SbSCl (C2/m) by HSE06+D3(BJ) -> calculated band gap 1.9 eV